DFT results

Ga4PAs3 (P-4m2), neutral P vacancy, 32-atom cell, from the pure elements
functional: r2SCAN
formation energy E_f: 3.58 eV

In4Ga3AlAs8 (Pm, No. 6), neutral Ga_As defect (site 2 of 8), pure-element reservoirs, 32-atom supercell
functional: r2SCAN
remark: doubtful
formation energy E_f: 2.11 eV

CaZn4Al2 (I4/mmm, No. 139), neutral N_i defect, pure-element reservoirs, 28-atom supercell
functional: HSE06
remark: doubtful: it includes the strain energy of another functional's geometry
formation energy E_f: -0.25 eV

In6Ga2N5As3 (P3m1, No. 156), neutral V_In defect (site 3 of 6), pure-element reservoirs, 48-atom supercell
functional: r²SCAN+D3(BJ)
remark: doubtful: it includes the strain energy of another functional's geometry
formation energy E_f: 5.32 eV

Sc4FeRh3 (I4/mmm, No. 139), neutral V_Fe defect, pure-element reservoirs, 32-atom supercell
functional: HSE06
remark: doubtful: it includes the strain energy of another functional's geometry
formation energy E_f: -0.55 eV

Cd4Zn3S6Se (R3m, No. 160), neutral Se_S defect (site 1 of 6), pure-element reservoirs, 42-atom supercell
functional: LDA
remark: doubtful: it includes the strain energy of another functional's geometry
formation energy E_f: 0.39 eV

Mn2FeGe3 (Cmmm, No. 65), neutral Ge_Fe defect, pure-element reservoirs, 36-atom supercell
functional: HSE06
remark: doubtful: it includes the strain energy of another functional's geometry
formation energy E_f: 2.14 eV

Ag2CrGaF8 (Cmmm), neutral Ag vacancy, 24-atom cell, from the pure elements
functional: r2SCAN
formation energy E_f: 1.19 eV

FrTl2F7 (Cmmm, No. 65), neutral V_F defect (2-fold site), pure-element reservoirs, 30-atom supercell
functional: r2SCAN
formation energy E_f: 3.12 eV

Ba3Ru2ZnO9 (P-3m1, No. 164), neutral V_O defect (next to 2 Ru), pure-element reservoirs, 30-atom supercell
functional: WC
remark: doubtful: it includes the strain energy of another functional's geometry
formation energy E_f: 3.81 eV

HfZrMoZn (F-43m, No. 216), neutral V_Hf defect, pure-element reservoirs, 32-atom supercell
functional: r2SCAN
formation energy E_f: 3.55 eV

Hf3CrCo8 (R3m), neutral Cr-on-Co antisite (site 4 of 4), 36-atom cell, from the pure elements
functional: MACE-MPA-0 (machine-learned potential)
formation energy E_f: 0.59 eV

Ge7Si5 (Pm, No. 6), neutral V_Ge defect (site 5 of 7), supercell size: 24 atoms, chemical potential limit: Ge-rich
functional: r2SCAN
formation energy E_f: 3.26 eV

TiAl2 (P6_3/mmc, No. 194), neutral V_Al defect (site 2 of 2), supercell size: 36 atoms, chemical potential limit: Ti-rich
functional: MACE-MPA-0 (machine-learned potential)
formation energy E_f: 0.41 eV

CaAuAl (P31m), neutral Ca vacancy, 27-atom cell, from the pure elements
functional: PET-OMat-S (machine-learned potential)
formation energy E_f: 2.31 eV

Sr8BiSb5 (I-4, No. 82), neutral V_Sb defect (site 2 of 2), pure-element reservoirs, 28-atom supercell
functional: PBEsol
formation energy E_f: 0.75 eV